PBEsol gives In3AlAs4 (space group Cm) (-1% biaxial strain in the (001) plane) a largest In–ligand distance in the first coordination shell of 2.652 Å and a lattice strain Δd/d0 of the (001) planes of 0.927 %.
PBEsol predicts that In5Al2N7 (space group C2) (-1.6% biaxial strain in the (001) plane) has a largest In–ligand distance in the first coordination shell of 2.156 Å and a lattice strain Δd/d0 of the (001) planes of 1.645 %.
LDA gives Y6InGaN8 (space group C2/m) (-0.8% uniaxial strain along [010]) a largest In–ligand distance in the first coordination shell of 2.347 Å and a mean lateral strain ε_lat of 0.233 %.
r2SCAN predicts that In3As2Sb (space group P1) (+0.75% biaxial strain in the (010) plane) has a largest In–ligand distance in the first coordination shell of 2.836 Å and a lattice strain Δd/d0 of the (010) planes of -0.499 %.
PBEsol gives Mg2HgIn2Pb (space group Pm) (-2% biaxial strain in the (010) plane) a largest In–ligand distance in the first coordination shell of 3.645 Å and a lattice strain Δd/d0 of the (010) planes of 2.087 %.
PBE predicts that YIn2Ga9N12 (space group P1) has a largest In–ligand distance in the first coordination shell of 2.194 Å.
PBE+D3(BJ) predicts that InB3N3Sb (space group Pmm2) has a largest In–ligand distance in the first coordination shell of 2.250 Å.
PBEsol predicts that GaInO3 (space group C2/m) (at 8 GPa) has a largest In–ligand distance in the first coordination shell of 2.342 Å and a relative change in volume ΔV/V0 of -4.907 %.
PBEsol predicts that In2GaN3 (space group Cm) (-0.5% biaxial strain in the (010) plane) has a largest In–ligand distance in the first coordination shell of 2.185 Å and a lattice strain Δd/d0 of the (010) planes of 0.419 %.
PBE gives thortveitite-type indium germanate (space group C2/m) (-0.8% uniaxial strain along [100]) a largest In–ligand distance in the first coordination shell of 2.238 Å and a mean lateral strain ε_lat of 0.304 %.
PBEsol gives In2B2P3As (space group Pmm2) (-0.75% biaxial strain in the (100) plane) a largest In–ligand distance in the first coordination shell of 2.548 Å and a lattice strain Δd/d0 of the (100) planes of 0.592 %.
PBEsol gives In6Te7 (space group P21/m) (at 2 GPa) a largest In–ligand distance in the first coordination shell of 3.822 Å and a relative change in volume ΔV/V0 of -5.524 %.
PBEsol predicts that In8P3As2Sb3 (space group Pm) (+3% biaxial strain in the (100) plane) has a largest In–ligand distance in the first coordination shell of 2.864 Å and a lattice strain Δd/d0 of the (100) planes of -1.951 %.
PBEsol predicts that In2AlGaAsSb3 (space group Amm2) has a largest In–ligand distance in the first coordination shell of 2.795 Å.
PBE predicts that YSc3In2N6 (space group Cm) (-0.75% uniaxial strain along [100]) has a largest In–ligand distance in the first coordination shell of 2.429 Å and a mean lateral strain ε_lat of 0.212 %.
PBEsol predicts that In2Si2O7 (space group C2/m) (+1% biaxial strain in the (001) plane) has a largest In–ligand distance in the first coordination shell of 2.263 Å and a lattice strain Δd/d0 of the (001) planes of -1.101 %.
PBE predicts that In2AlGaMg2O8 (space group Pm) (+2% uniaxial strain along [001]) has a largest In–ligand distance in the first coordination shell of 2.252 Å and a mean lateral strain ε_lat of -0.585 %.
PBE predicts that CuIn4 (space group I4/mmm) (+3% uniaxial strain along [001]) (remark: doubtful) has a largest In–ligand distance in the first coordination shell of 3.481 Å.
PBEsol gives AgInCuSn (space group Pm) (-2.4% biaxial strain in the (001) plane) a largest In–ligand distance in the first coordination shell of 3.235 Å.
PBE predicts that TiInN2 (space group C2/m) (+0.5% uniaxial strain along [010]) has a largest In–ligand distance in the first coordination shell of 2.390 Å and a mean lateral strain ε_lat of -0.148 %.
PBE gives Sr2InSbN4 (space group C2/m) (+1.5% biaxial strain in the (001) plane) a largest In–ligand distance in the first coordination shell of 2.438 Å and a lattice strain Δd/d0 of the (001) planes of -1.063 %.
PBE gives orthorhombic LaInO3 (space group Pnma) (-1% biaxial strain in the (001) plane) a largest In–ligand distance in the first coordination shell of 2.200 Å and a lattice strain Δd/d0 of the (001) planes of 0.982 %.
r2SCAN gives AgIn (space group Pm) (+1.6% biaxial strain in the (001) plane) a largest In–ligand distance in the first coordination shell of 3.965 Å and a lattice strain Δd/d0 of the (001) planes of -2.212 %.
r2SCAN predicts that Ag5In4Sn (space group Cm) (-1% biaxial strain in the (010) plane) has a largest In–ligand distance in the first coordination shell of 3.731 Å and a lattice strain Δd/d0 of the (010) planes of 1.323 %.